First-principles data

WGd₂O₆ [P2₁2₁2₁, no. 19] by r²SCAN -> ΔG_OH* 1.76 eV, OER overpotential 1.21 V, free energy change from *OH to *O 2.44 eV, absolute deviation of the OH* → O* reaction free energy from 1.6 eV 0.84 eV
Ni₄MgO₈ [R3̄m, no. 166] by r²SCAN+U -> ΔG_OH* 1.69 eV, OER overpotential 1.04 V, free energy change from *OH to *O 2.27 eV, absolute deviation of the OH* → O* reaction free energy from 1.6 eV 0.67 eV
IrLa₃O₇ [Cmcm, no. 63] by r²SCAN -> ΔG_OH* -0.66 eV, OER overpotential 1.08 V, free energy change from *OH to *O 1.03 eV, absolute deviation of the OH* → O* reaction free energy from 1.6 eV 0.57 eV
aeschynite-type WCrYO₆ by r²SCAN -> ΔG_OH* 1.05 eV